Calculated properties

* a-InGaZnO4 obtained at a quenching rate of 3 K ps⁻¹, O atom (bonded to 2 In, 1 Ga and 1 Zn at 1.98 to 2.26 Å), pristine structure from quench run 4: r²SCAN (remark: such values missed their lab check; a learned potential made the glass) nuclear quadrupole coupling constant C_Q of ¹⁷O 2.78 MHz, electric field gradient asymmetry parameter 0.36